DFT-r2SCAN predicts that NdRuSi2 (P21/m) has an ε_2 at 0.5 eV excluding the intraband (Drude) term of 34, an ε_2 at 0.75 eV excluding the intraband (Drude) term of 29, an ε_2 at 1 eV excluding the intraband (Drude) term of 17, an ε_2 at 1.25 eV excluding the intraband (Drude) term of 17, an ε_2 at 1.5 eV excluding the intraband (Drude) term of 16 and an ε_2 at 2 eV excluding the intraband (Drude) term of 13. DFT-r2SCAN gives La2Zn4Al3Sn (P-4m2) an ε_2 at 3 eV excluding the intraband (Drude) term of 17 and an ε_2 at 5 eV excluding the intraband (Drude) term of 7.5.